Relaxed structures from a DFT study of interstitial Li at the Si core of the Frank partial of vacancy type in SiC (P63mc)

They can include metastable forms and reference structures, such as a clean host or a free molecule. Learned potentials proposed many of the starting structures, and made any amorphous part.

The defect in the dipole's cell (C360LiSi360, charge -1), relaxed in r2SCAN:
721
Lattice="15.9459 -19.0004 0.0069 16.0182 19.0004 0.1043 0 0 12.3107" pbc="T T T"
Si 21.264 -10.884 0.045
C 15.932 -9.072 0.033
Si 19.466 -8.439 0.047
C 14.185 -6.488 0.047
C 21.248 -8.996 0.051
Si 24.795 -8.03 0.066
C 19.466 -6.556 0.063
Si 15.97 -5.931 0.061
Si 21.218 -5.876 0.069
C 16.012 -4.062 0.089
C 21.219 -4.022 0.082
C 10.698 -3.709 0.063
Si 17.775 -3.441 0.089
Si 12.537 -3.336 0.092
Si 22.947 -3.347 0.091
C 17.845 -1.57 0.112
C 23.04 -1.499 0.113
Si 16.111 -0.935 0.129
Si 21.286 -0.931 0.12
C 28.163 -0.259 0.112
C 16.103 0.929 0.148
Si 19.54 1.539 0.138
C 8.985 2.868 0.117
C 14.287 3.412 0.143
C 19.497 3.411 0.11
Si 10.729 3.75 0.145
Si 21.268 3.949 0.1
Si 16.03 4.055 0.125
C 10.687 5.61 0.111
Si 7.119 5.75 0.067
C 16.008 5.93 0.106
Si 12.457 6.38 0.11
Si 17.774 6.563 0.096
C 7.128 7.657 0.066
C 12.466 8.26 0.094
C 17.768 8.458 0.083
Si 10.658 8.69 0.087
Si 15.993 9.076 0.087
C 10.659 10.575 0.072
C 12.676 -1.511 0.167
Si 10.968 -0.868 0.222
C 21.285 0.901 0.15
Si 14.375 1.551 0.179
C 11.031 0.92 0.279
Si 9.213 1.026 0.392
Si 6.354 0.228 1.23
C 7.991 -3.322 1.411
Si 4.457 -2.309 1.433
C 4.495 -0.359 1.362
C 16.798 -16.751 1.496
C 18.626 -14.199 1.531
C 13.247 -14.031 1.524
Si 15.042 -13.484 1.531
C 9.732 -11.102 1.531
Si 13.289 -10.818 1.548
C 7.942 -8.395 1.507
Si 11.509 -8.149 1.544
C 6.16 -5.681 1.484
Si 7.964 -5.23 1.468
C 2.629 -2.905 1.466
Si 0.81 0.325 1.465
C 25.312 0.406 1.497
C 6.351 2.286 1.485
Si 2.674 2.879 1.486
Si 20.411 -13.517 1.553
C 15.047 -11.567 1.551
C 20.403 -11.588 1.577
Si 18.609 -10.997 1.567
C 18.594 -9.099 1.581
C 13.264 -8.927 1.56
C 23.923 -8.742 1.604
Si 16.824 -8.457 1.578
Si 22.113 -8.308 1.597
C 16.832 -6.57 1.597
C 22.107 -6.444 1.606
C 11.511 -6.266 1.558
Si 18.596 -5.941 1.605
Si 13.329 -5.832 1.588
Si 23.856 -5.72 1.613
C 18.622 -4.072 1.625
C 13.383 -3.983 1.627
C 23.823 -3.909 1.617
Si 15.167 -3.418 1.632
Si 20.369 -3.412 1.628
Si 9.808 -3.012 1.605
Si 25.442 -2.961 1.634
C 29.128 -2.94 1.62
Si 24.115 -1.064 1.607
C 30.932 -0.304 1.603
C 27.396 2.53 1.612
Si 29.213 3.033 1.615
Si 8.036 3.311 1.631
C 22.109 3.328 1.636
Si 23.903 3.738 1.59
Si 18.646 4.044 1.65
C 8.03 5.222 1.618
C 23.945 5.61 1.599
C 18.642 5.923 1.634
Si 25.758 5.997 1.63
Si 9.777 6.103 1.642
Si 15.125 6.537 1.643
Si 20.425 6.484 1.624
C 9.797 7.987 1.628
Si 7.982 8.379 1.607
C 15.12 8.426 1.628
C 20.42 8.375 1.616
Si 23.994 8.71 1.617
Si 13.327 8.948 1.63
Si 18.659 9.066 1.619
C 13.314 10.851 1.616
C 18.641 10.969 1.61
Si 11.505 11.315 1.607
Si 22.2 11.405 1.606
Si 16.859 11.629 1.612
C 11.486 13.243 1.597
C 16.841 13.553 1.601
Si 13.222 14.088 1.608
Si 18.639 14.169 1.591
Si 14.993 16.758 1.598
C 15.257 -1.555 1.669
C 20.439 -1.557 1.654
Si 13.534 -0.914 1.702
Si 18.696 -0.938 1.657
Si 27.257 0.554 1.658
C 13.552 0.928 1.73
C 18.67 0.923 1.666
Si 16.944 1.559 1.678
C 11.673 3.325 1.694
C 16.891 3.437 1.663
Si 13.405 3.992 1.679
C 13.369 5.845 1.651
C 9.939 -1.179 1.79
Si 11.816 1.509 1.791
Si 22.184 1.455 1.753
C 8.755 -0.07 2.042
C 7.278 -0.564 2.614
Si 7.176 -2.515 2.906
Si 3.572 0.304 2.938
C 14.061 -16.689 3.045
Si 15.886 -16.097 3.042
Si 8.843 -7.856 3.046
C 8.826 -5.955 3.024
Si 5.31 -4.954 3.017
C 5.343 -3.008 2.98
C 1.732 -0.326 2.989
C 3.594 2.237 3.015
Si 5.408 2.908 3.034
C 15.924 -14.171 3.065
Si 17.719 -13.556 3.074
Si 12.387 -13.298 3.068
C 17.72 -11.638 3.099
C 12.388 -11.382 3.081
Si 15.944 -10.969 3.095
Si 21.264 -10.886 3.124
Si 10.637 -10.574 3.072
C 15.932 -9.074 3.11
C 21.248 -9 3.13
C 10.598 -8.68 3.077
Si 14.173 -8.365 3.104
Si 19.468 -8.437 3.125
Si 24.797 -8.039 3.148
C 19.47 -6.552 3.141
C 14.185 -6.488 3.125
C 24.797 -6.172 3.147
Si 15.97 -5.93 3.139
Si 21.224 -5.87 3.147
Si 10.652 -5.574 3.096
C 10.698 -3.709 3.14
C 26.478 -3.315 3.149
Si 29.989 0.357 3.145
Si 24.397 1.24 3.069
C 24.724 3.072 3.116
C 5.388 4.872 3.085
Si 7.12 5.749 3.145
Si 23.084 6.301 3.145
C 7.128 7.656 3.143
C 10.663 10.571 3.148
C 21.303 10.836 3.146
Si 19.538 11.578 3.146
C 14.147 13.495 3.148
C 19.526 13.501 3.132
Si 15.93 14.187 3.141
C 15.91 16.115 3.134
Si 17.733 16.75 3.112
Si 26.511 -5.247 3.152
C 16.012 -4.062 3.167
C 21.232 -4.009 3.159
Si 17.774 -3.439 3.168
Si 12.536 -3.336 3.17
Si 22.967 -3.32 3.156
Si 28.16 -2.32 3.152
C 17.842 -1.569 3.193
C 12.675 -1.51 3.244
C 23.116 -1.434 3.159
Si 16.11 -0.934 3.208
Si 21.314 -0.906 3.187
C 28.11 -0.266 3.165
C 16.105 0.93 3.223
C 21.207 0.909 3.238
Si 19.512 1.54 3.214
C 8.984 2.868 3.195
Si 26.547 3.314 3.156
C 14.286 3.412 3.22
C 19.489 3.414 3.187
Si 10.729 3.75 3.223
Si 21.263 3.956 3.175
Si 16.029 4.055 3.202
C 26.611 5.244 3.164
C 10.688 5.609 3.188
C 21.282 5.83 3.163
C 16.008 5.93 3.182
Si 12.458 6.379 3.187
Si 17.774 6.563 3.172
C 23.079 8.186 3.152
C 12.468 8.258 3.172
C 17.768 8.458 3.16
Si 10.661 8.688 3.164
Si 21.324 8.94 3.153
Si 15.993 9.076 3.164
C 15.973 10.981 3.153
Si 14.174 11.555 3.154
Si 10.967 -0.868 3.299
Si 14.376 1.551 3.255
C 11.031 0.92 3.356
Si 9.213 1.026 3.469
Si 6.354 0.228 4.308
C 4.495 -0.36 4.441
Si 7.964 -5.23 4.545
C 7.991 -3.322 4.489
C 2.629 -2.905 4.545
Si 4.456 -2.309 4.511
Si 0.797 0.323 4.541
C 16.793 -16.753 4.574
C 18.624 -14.201 4.608
C 13.243 -14.035 4.602
Si 15.037 -13.488 4.607
Si 20.41 -13.519 4.631
C 15.045 -11.569 4.628
C 9.733 -11.103 4.608
Si 18.608 -10.998 4.644
Si 13.287 -10.822 4.623
C 13.263 -8.93 4.636
C 7.942 -8.394 4.584
Si 11.509 -8.149 4.621
C 11.51 -6.266 4.635
C 6.16 -5.681 4.561
C 25.315 0.45 4.6
C 6.351 2.285 4.563
Si 2.67 2.877 4.563
C 20.402 -11.59 4.655
C 18.594 -9.099 4.658
C 23.922 -8.749 4.682
Si 16.824 -8.458 4.655
Si 22.114 -8.308 4.673
C 16.832 -6.57 4.674
C 22.11 -6.443 4.682
Si 18.598 -5.94 4.682
Si 13.328 -5.832 4.665
Si 23.858 -5.713 4.684
C 18.626 -4.07 4.701
C 13.382 -3.983 4.704
C 23.83 -3.898 4.685
Si 15.165 -3.418 4.709
Si 20.375 -3.409 4.701
Si 9.808 -3.012 4.683
Si 25.467 -2.948 4.691
C 29.107 -2.93 4.688
C 15.253 -1.555 4.745
C 20.457 -1.556 4.718
Si 24.199 -1.062 4.675
Si 18.706 -0.938 4.728
C 30.91 -0.305 4.678
Si 27.192 0.531 4.689
C 18.658 0.922 4.75
C 27.385 2.522 4.687
Si 29.195 3.026 4.691
Si 8.036 3.31 4.709
C 22.104 3.335 4.711
C 16.887 3.438 4.741
Si 23.889 3.769 4.667
Si 18.642 4.046 4.725
C 8.031 5.222 4.696
C 23.94 5.631 4.683
C 13.37 5.844 4.729
C 18.641 5.926 4.712
Si 25.758 5.993 4.703
Si 9.778 6.102 4.72
Si 15.126 6.536 4.72
Si 20.421 6.492 4.7
C 9.798 7.986 4.705
Si 7.982 8.376 4.685
C 15.122 8.424 4.706
C 20.418 8.381 4.693
Si 23.994 8.711 4.692
Si 13.329 8.945 4.708
Si 18.658 9.068 4.697
C 13.317 10.847 4.694
C 18.64 10.97 4.687
Si 11.508 11.308 4.688
Si 22.2 11.405 4.683
Si 16.858 11.63 4.69
C 11.491 13.226 4.681
C 16.839 13.554 4.68
Si 13.214 14.096 4.684
Si 18.637 14.169 4.669
Si 14.973 16.758 4.672
Si 13.532 -0.914 4.779
C 13.551 0.928 4.807
Si 22.226 1.456 4.752
Si 16.938 1.559 4.76
C 11.673 3.325 4.772
Si 13.406 3.992 4.756
C 9.939 -1.179 4.869
Si 11.816 1.509 4.869
C 8.755 -0.07 5.12
C 7.278 -0.564 5.692
Si 7.176 -2.515 5.984
Si 3.568 0.303 6.015
C 14.052 -16.691 6.121
Si 15.879 -16.099 6.118
C 15.921 -14.173 6.142
Si 12.388 -13.296 6.143
Si 10.638 -10.572 6.148
Si 8.843 -7.857 6.123
C 8.825 -5.955 6.102
Si 5.31 -4.954 6.094
C 5.343 -3.008 6.058
C 1.724 -0.326 6.065
Si 24.452 1.249 6.108
C 3.592 2.236 6.092
Si 5.407 2.907 6.111
Si 17.717 -13.557 6.151
C 17.719 -11.638 6.176
C 12.389 -11.381 6.159
Si 15.943 -10.97 6.171
Si 21.264 -10.886 6.201
C 15.931 -9.075 6.187
C 21.248 -9 6.207
C 10.598 -8.679 6.154
Si 14.172 -8.366 6.18
Si 19.468 -8.438 6.202
Si 24.797 -8.04 6.222
C 19.47 -6.552 6.218
C 14.185 -6.489 6.201
C 24.797 -6.175 6.219
Si 15.969 -5.931 6.215
Si 21.225 -5.871 6.222
Si 10.652 -5.574 6.173
Si 26.511 -5.25 6.225
C 16.01 -4.062 6.243
C 21.233 -4.011 6.233
C 10.698 -3.709 6.218
Si 17.772 -3.44 6.241
Si 12.536 -3.336 6.247
Si 22.971 -3.321 6.219
C 26.478 -3.323 6.225
Si 28.151 -2.315 6.228
C 23.125 -1.436 6.212
Si 21.326 -0.911 6.25
C 28.078 -0.268 6.235
Si 29.964 0.356 6.221
C 24.724 3.095 6.198
Si 26.547 3.32 6.222
Si 21.253 3.968 6.239
C 5.387 4.871 6.162
C 26.614 5.252 6.242
Si 7.119 5.748 6.223
C 21.278 5.839 6.237
Si 23.077 6.318 6.219
C 7.128 7.656 6.222
C 23.076 8.198 6.229
C 12.468 8.257 6.249
C 17.768 8.459 6.239
Si 10.661 8.687 6.243
Si 21.322 8.944 6.231
Si 15.993 9.077 6.242
C 10.663 10.569 6.229
C 21.301 10.838 6.224
C 15.972 10.982 6.231
Si 14.173 11.558 6.231
Si 19.538 11.579 6.224
C 14.143 13.5 6.225
C 19.526 13.501 6.209
Si 15.926 14.189 6.218
C 15.902 16.118 6.209
Si 17.728 16.75 6.188
C 17.838 -1.571 6.26
C 12.675 -1.51 6.322
Si 16.107 -0.935 6.282
C 16.098 0.93 6.303
C 21.245 0.906 6.288
Si 19.525 1.538 6.279
Si 14.372 1.552 6.334
C 8.985 2.868 6.273
C 14.286 3.412 6.298
C 19.486 3.414 6.262
Si 10.73 3.75 6.301
Si 16.029 4.055 6.28
C 10.688 5.609 6.266
C 16.009 5.93 6.261
Si 12.458 6.378 6.265
Si 17.774 6.564 6.25
Si 10.968 -0.868 6.377
C 11.032 0.921 6.435
Si 9.214 1.026 6.547
Si 6.353 0.228 7.385
C 4.494 -0.36 7.517
C 16.794 -16.752 7.649
C 6.16 -5.681 7.639
Si 7.964 -5.23 7.623
C 7.991 -3.322 7.567
C 2.628 -2.905 7.62
Si 4.456 -2.309 7.587
Si 0.792 0.325 7.617
C 6.351 2.285 7.64
Si 2.67 2.877 7.639
C 18.625 -14.201 7.685
C 13.242 -14.035 7.68
Si 15.037 -13.488 7.685
Si 20.41 -13.518 7.708
C 15.045 -11.569 7.707
C 20.403 -11.589 7.733
C 9.734 -11.097 7.685
Si 18.608 -10.998 7.72
Si 13.287 -10.821 7.7
C 18.593 -9.1 7.735
C 13.263 -8.929 7.714
Si 16.824 -8.458 7.731
C 7.942 -8.394 7.663
Si 22.113 -8.309 7.75
Si 11.509 -8.149 7.699
C 11.51 -6.266 7.713
Si 13.329 -5.832 7.742
Si 24.18 -1.099 7.738
C 25.279 0.429 7.72
Si 23.883 3.806 7.723
Si 18.638 14.169 7.746
Si 14.969 16.762 7.75
C 23.923 -8.745 7.761
C 16.831 -6.571 7.751
C 22.108 -6.446 7.759
Si 18.595 -5.942 7.758
Si 23.858 -5.722 7.754
C 18.62 -4.073 7.776
C 13.383 -3.983 7.782
C 23.83 -3.914 7.752
Si 15.166 -3.418 7.787
Si 20.367 -3.415 7.768
Si 9.809 -3.012 7.761
Si 25.464 -2.962 7.756
C 29.101 -2.92 7.77
C 15.256 -1.554 7.824
C 20.434 -1.562 7.77
Si 18.693 -0.938 7.794
C 30.899 -0.302 7.755
Si 27.176 0.535 7.771
C 18.66 0.924 7.818
Si 22.168 1.499 7.825
Si 16.937 1.56 7.834
C 27.376 2.521 7.763
Si 29.193 3.026 7.765
Si 8.036 3.31 7.787
C 16.888 3.438 7.819
C 22.094 3.361 7.778
Si 13.406 3.992 7.835
Si 18.643 4.046 7.802
C 8.03 5.222 7.773
C 23.938 5.653 7.754
C 13.37 5.844 7.808
C 18.642 5.925 7.791
Si 25.76 6.003 7.774
Si 9.778 6.102 7.798
Si 15.126 6.537 7.799
Si 20.422 6.49 7.78
C 9.798 7.987 7.784
Si 7.982 8.377 7.763
C 15.121 8.425 7.784
C 20.419 8.379 7.774
Si 23.993 8.712 7.772
Si 13.328 8.946 7.785
Si 18.658 9.068 7.776
C 13.315 10.849 7.771
C 18.641 10.97 7.765
Si 11.506 11.312 7.768
Si 22.2 11.406 7.762
Si 16.858 11.63 7.767
C 11.486 13.234 7.765
C 16.84 13.554 7.756
Si 13.211 14.101 7.763
C 9.939 -1.179 7.946
Si 13.534 -0.914 7.858
C 13.552 0.928 7.887
Si 11.817 1.509 7.948
C 11.673 3.325 7.85
C 8.755 -0.07 8.198
C 7.278 -0.564 8.769
Si 24.282 1.331 9.003
C 5.343 -3.008 9.135
Si 7.176 -2.515 9.062
C 1.727 -0.325 9.139
Si 3.57 0.304 9.091
C 14.062 -16.682 9.197
Si 15.888 -16.095 9.193
C 15.925 -14.169 9.219
Si 17.72 -13.555 9.227
Si 12.39 -13.292 9.22
C 12.388 -11.378 9.237
Si 15.946 -10.966 9.248
Si 10.637 -10.571 9.226
C 10.598 -8.678 9.233
Si 8.843 -7.856 9.202
C 8.826 -5.955 9.18
Si 5.31 -4.954 9.172
C 23.036 -1.508 9.226
C 3.593 2.237 9.169
Si 5.407 2.908 9.189
C 5.387 4.872 9.24
C 17.721 -11.637 9.253
Si 21.264 -10.884 9.28
C 15.932 -9.073 9.264
C 21.248 -8.997 9.286
Si 14.173 -8.364 9.258
Si 19.466 -8.44 9.28
Si 24.794 -8.033 9.304
C 19.465 -6.557 9.296
C 14.185 -6.488 9.279
C 24.792 -6.161 9.303
Si 15.97 -5.931 9.293
Si 21.217 -5.878 9.297
Si 10.653 -5.574 9.251
Si 26.505 -5.241 9.307
C 16.012 -4.062 9.321
C 21.216 -4.025 9.307
C 10.698 -3.709 9.296
Si 17.774 -3.44 9.32
Si 22.944 -3.353 9.269
Si 12.536 -3.336 9.325
C 26.464 -3.295 9.307
Si 28.149 -2.301 9.31
C 17.845 -1.569 9.341
Si 21.274 -0.93 9.301
C 28.056 -0.24 9.331
Si 29.969 0.367 9.304
C 24.712 3.107 9.251
Si 26.549 3.332 9.287
C 19.49 3.414 9.344
Si 21.262 3.961 9.327
C 26.611 5.254 9.316
C 10.687 5.61 9.344
Si 7.119 5.749 9.3
C 21.282 5.831 9.323
C 16.009 5.93 9.339
Si 23.081 6.31 9.306
Si 12.457 6.38 9.343
Si 17.774 6.563 9.329
C 7.128 7.657 9.3
C 23.079 8.191 9.311
C 12.466 8.26 9.327
C 17.768 8.458 9.317
Si 10.659 8.69 9.32
Si 21.323 8.942 9.311
Si 15.993 9.076 9.32
C 10.66 10.574 9.307
C 21.302 10.837 9.302
C 15.973 10.981 9.308
Si 14.174 11.556 9.307
Si 19.538 11.578 9.301
C 14.146 13.497 9.298
C 19.526 13.501 9.287
Si 15.93 14.188 9.293
C 15.908 16.117 9.282
Si 17.731 16.75 9.263
C 12.676 -1.511 9.4
Si 16.112 -0.935 9.361
C 16.107 0.93 9.383
C 21.212 0.9 9.35
Si 19.503 1.539 9.355
Si 14.376 1.551 9.413
C 8.985 2.868 9.35
C 14.287 3.412 9.377
Si 10.729 3.75 9.379
Si 16.03 4.055 9.359
Si 10.968 -0.868 9.455
C 11.031 0.92 9.512
Si 9.213 1.026 9.625
Si 6.354 0.228 10.462
C 7.991 -3.322 10.644
C 4.495 -0.359 10.594
C 16.797 -16.75 10.727
C 7.942 -8.395 10.741
C 6.16 -5.681 10.717
Si 7.964 -5.23 10.701
C 2.629 -2.905 10.697
Si 4.457 -2.309 10.665
Si 0.803 0.326 10.692
C 23.859 0.75 10.748
C 6.351 2.285 10.718
Si 2.673 2.879 10.717
C 18.626 -14.199 10.763
C 13.26 -14.011 10.757
Si 15.05 -13.474 10.762
Si 20.411 -13.518 10.786
C 15.052 -11.56 10.784
C 20.403 -11.588 10.81
C 9.731 -11.102 10.762
Si 18.608 -10.997 10.799
Si 13.291 -10.817 10.777
C 18.593 -9.1 10.814
C 13.264 -8.926 10.791
C 23.922 -8.742 10.839
Si 16.823 -8.458 10.809
Si 22.116 -8.301 10.829
Si 11.509 -8.148 10.777
C 16.831 -6.57 10.829
C 22.113 -6.43 10.838
C 11.511 -6.266 10.791
Si 18.595 -5.942 10.836
Si 13.329 -5.832 10.82
Si 23.862 -5.688 10.837
C 23.826 -3.852 10.838
Si 9.809 -3.012 10.838
Si 25.445 -2.886 10.81
C 29.123 -2.934 10.833
Si 23.863 -1.061 10.81
C 30.915 -0.303 10.828
C 27.426 2.607 10.837
Si 29.232 3.062 10.838
Si 23.903 3.758 10.819
C 23.941 5.618 10.842
Si 7.981 8.379 10.841
C 13.314 10.851 10.849
C 18.641 10.969 10.843
Si 11.505 11.315 10.845
Si 22.2 11.406 10.84
Si 16.859 11.63 10.844
C 11.487 13.24 10.839
C 16.841 13.553 10.833
Si 13.221 14.09 10.835
Si 18.639 14.169 10.823
Si 14.988 16.76 10.821
C 18.622 -4.072 10.856
C 13.383 -3.983 10.86
Si 15.167 -3.418 10.865
Si 20.37 -3.416 10.853
C 15.257 -1.555 10.901
C 20.448 -1.558 10.869
Si 13.534 -0.914 10.935
Si 18.699 -0.94 10.883
Si 27.27 0.657 10.939
C 18.674 0.923 10.909
Si 22.104 1.44 10.889
Si 16.944 1.559 10.919
Si 8.036 3.311 10.864
C 11.673 3.325 10.928
C 22.117 3.302 10.865
C 16.891 3.437 10.898
Si 13.406 3.993 10.912
Si 18.645 4.044 10.884
C 8.03 5.222 10.851
C 13.369 5.845 10.885
C 18.642 5.923 10.869
Si 25.758 5.999 10.854
Si 9.777 6.103 10.875
Si 15.125 6.537 10.876
Si 20.423 6.488 10.86
C 9.797 7.988 10.861
C 15.12 8.425 10.862
C 20.419 8.377 10.851
Si 23.993 8.712 10.851
Si 13.327 8.948 10.862
Si 18.658 9.067 10.853
C 9.939 -1.179 11.024
C 13.552 0.928 10.963
Si 11.817 1.509 11.025
C 8.755 -0.07 11.276
C 7.278 -0.564 11.847
Si 7.176 -2.515 12.139
Si 24.978 1.238 12.124
Si 5.31 -4.954 12.25
C 5.343 -3.007 12.213
C 1.731 -0.325 12.218
Si 3.572 0.304 12.169
C 3.594 2.237 12.247
C 14.066 -16.683 12.276
Si 15.891 -16.093 12.274
C 15.927 -14.167 12.297
Si 17.722 -13.554 12.307
Si 12.403 -13.28 12.3
C 17.721 -11.636 12.332
C 12.393 -11.372 12.314
Si 15.946 -10.966 12.328
Si 10.637 -10.573 12.305
C 10.598 -8.68 12.31
Si 14.173 -8.365 12.337
Si 8.843 -7.856 12.28
C 8.826 -5.955 12.257
Si 10.653 -5.574 12.329
Si 5.408 2.908 12.267
C 24.767 3.061 12.341
C 5.388 4.872 12.317
Si 17.734 16.75 12.342
C 24.793 -6.153 12.376
Si 26.506 -5.229 12.377
C 26.469 -3.252 12.37
Si 28.235 -2.351 12.386
Li 26.115 -1.03 12.394
Si 30.012 0.359 12.384
Si 26.594 3.382 12.387
C 26.625 5.278 12.4
C 21.285 5.822 12.394
Si 23.084 6.302 12.384
C 23.079 8.186 12.388
Si 21.324 8.94 12.388
C 21.303 10.836 12.38
C 15.973 10.981 12.386
Si 14.175 11.556 12.386
Si 19.539 11.578 12.379
C 14.148 13.497 12.377
C 19.526 13.501 12.365
Si 15.932 14.187 12.372
C 15.91 16.117 12.362
